compound	case	method	remark	Fermi level relative to the conduction band minimum [eV]
P-site-doped InP (F-43m) with 6.1×10²⁰ S atoms per cm³ (3.12% of that sublattice)	neutral dopants in a periodic supercell, lattice constants fixed at the undoped r2SCAN+rVV10 values, without SOC	r2SCAN	not checked against measurements; the Fermi level is uncertain; the sampled k-points may miss some valleys	0.963